Calculated properties

When the growth-type intrinsic stacking fault (I1) on (0001) in gallium nitride (GaN) in P63mc (ε_xx = ε_yy = +2%, with x and y in the plane) is calculated with PBEsol on r²SCAN geometries (remark: not checked against measurements), the planar fault energy is 24.7 mJ/m². When the intrinsic SF on (111) in random-alloy ZB Zn0.75Cd0.25Se (without solute segregation) is calculated with r2SCAN (remark: this method missed its lab check), the planar fault energy is 11.4 mJ/m². When the intrinsic stacking fault on (111) in SiC in F-43m (with 10×10²⁰ free electrons per cm³) is calculated with LDA on r²SCAN geometries (remark: not checked against measurements), the planar fault energy is 62.6 mJ/m². When the anti-phase boundary on the (112) plane in Cu-Be compound CuBe in Pm-3m (one half-crystal displaced by 1/2[11-1] relative to the other) is calculated with RPBE on r²SCAN geometries (remark: the same calculation in r2SCAN missed its lab check), the planar fault energy is 330 mJ/m². We ran r2SCAN on the (111) CTB in Cu-Au compound Cu3Au in Pm-3m (ε_xx = ε_yy = +2%, with x and y in the plane) (remark: not checked against measurements) and found that its planar fault energy is 36.8 mJ/m². When the IDB* inversion domain boundary on (10-10) in zinc sulfide (ZnS) in P63mc (translated along the interface relative to the ideal geometry) is calculated with LDA on r²SCAN geometries (remark: not checked against measurements), the planar fault energy is 179 mJ/m². When the (111) CTB in Au in Fm-3m (ε_xx = ε_yy = +2%, with x and y in the plane) is calculated with LDA on r²SCAN geometries (remark: not checked against measurements), the planar fault energy is 39.8 mJ/m². We ran PBEsol on r²SCAN geometries on the deformation-type intrinsic stacking fault (I2) on (0001) in Ti in P63/mmc (remark: not checked against measurements) and found that its planar fault energy is 324 mJ/m². When the inversion domain boundary of Holt's type on (10-10) in GaAs in P63mc is calculated with HSE06 on r²SCAN geometries (remark: not checked against measurements), the planar fault energy is 461 mJ/m². We ran HSE06 on r²SCAN geometries on the (111) CTB in gallium phosphide (GaP) in F-43m (rotation-type twin, compressed by 3% perpendicular to the fault plane, constant-stress enthalpy including the work term) (remark: not checked against measurements) and found that its planar fault energy is 26.5 mJ/m². We ran LDA on r²SCAN geometries on the ISF lying in the (111) plane of Al in Fm-3m (ε_xx = ε_yy = +2%, with x and y in the plane) (remark: not checked against measurements) and found that its planar fault energy is 136 mJ/m². When the (10-12) CTB in Os in P63/mmc is calculated with r2SCAN (remark: not checked against measurements), the planar fault energy is 1318 mJ/m². When the anti-phase boundary on the (110) plane in Co-Al compound CoAl in Pm-3m (1/2[1-11] shift plus lateral slip off the ideal position, plane biaxially compressed by 2%) is calculated with PBEsol on r²SCAN geometries (remark: the same calculation in r2SCAN missed its lab check), the planar fault energy is 1077 mJ/m². When the SISF on (111) in Ti-Al compound TiAl in P4/mmm (fault vector 1/6[11-2], 2% in-plane biaxial tensile strain) is calculated with PBEsol on r²SCAN geometries (remark: the same calculation in r2SCAN missed its lab check), the planar fault energy is 139 mJ/m². When the (111) coherent twin boundary with an anion twin plane in lead telluride (PbTe) in Fm-3m is calculated with PBEsol on r²SCAN geometries (remark: not checked against measurements), the planar fault energy is 69.2 mJ/m². When the ISF lying in the (111) plane of cadmium telluride (CdTe) in F-43m (using a short periodic cell) is calculated with HSE06 on r²SCAN geometries (remark: the same calculation in r2SCAN missed its lab check on alloys), the planar fault energy is 9.0 mJ/m².